Calculated properties

one added water molecule (whole or as two hydroxyls) in amorphous In-Zn oxide (In:Zn = 1:5) (at a site beside a void where it rests at charge 0 as two hydroxyls, with O bonded to Zn at 1.98 Å, Zn at 2.01 Å, In at 2.25 Å, and O bonded to Zn at 1.98 Å, In at 2.24 Å) was studied in hybrid DFT (HSE06) (remark: a learned potential made the glass; not checked against measurements, and a related check on crystals missed; one site in one model), where its energy of two hydroxyls relative to the intact molecule equals -0.86 eV.

Within PBEsol + non-self-consistent spin-orbit coupling on rescaled r2SCAN geometries, a free-standing 1.16 nm diameter [100] nanowire of RhAl in Pm-3m (24 atoms per repeat, as Al12Rh12, 300 K, current along the wire) (remark: not checked against measurements) is found to have a Sharvin conductance at a Fermi-level offset of -0.2 eV of 10.3 G₀, a Sharvin conductance at a Fermi-level offset of -0.1 eV of 11.3 G₀, a Sharvin conductance at a Fermi-level offset of +0.1 eV of 9.37 G₀ and a Sharvin conductance at a Fermi-level offset of +0.2 eV of 9.03 G₀.

the dissociative attachment process e + BFI → F⁻ + BI in the gas phase was studied in r2SCAN-D4//ωB97X-D3(BJ) (remark: not checked against measurements), where its 0 K thermochemical limit for the reaction equals 2.70 eV.

Within HSE06 (partly with r2SCAN force constants) + T-matrix and Boltzmann transport, a substitutional Gd dopant in cubic diamond (C) (defects of charge -1, ignoring scattering from mobile carriers) (remark: the same calculation in r2SCAN missed its lab check on dopants that give free carriers; from a small supercell, whose images affect the defect strongly) is found to have a κ_lat(300 K) at a defect concentration of 1×10¹⁷ cm⁻³ of 2490 W/(m K), a κ_lat(300 K) at a defect concentration of 1×10¹⁸ cm⁻³ of 2260 W/(m K), a phonon thermal conductivity at room temperature and a defect density of 1 × 10¹⁹ cm⁻³ of 1430 W/(m K), a lattice thermal conductivity at room temperature for a defect concentration of 1 × 10²⁰ cm⁻³ of 380 W/(m K) and a κph (T = 300 K, n_def = 1 × 10²¹ cm⁻³) of 65.2 W/(m K).